Simulation summary

Task: estimate the HSE06 + spin-orbit coupling result for n-type conduction in MoMgCa$_2$O$_6$ [P2$_1$/c].
Answer: Seebeck coefficient S at T = 900 K and doping concentration 1e+18 cm⁻³ -799 uV/K, Seebeck coefficient S at T = 900 K and doping concentration 1e+19 cm⁻³ -600 uV/K, Seebeck coefficient S at T = 900 K and doping concentration 1e+20 cm⁻³ -403 uV/K and Seebeck coefficient S at T = 900 K and doping concentration 1e+21 cm⁻³ -212 uV/K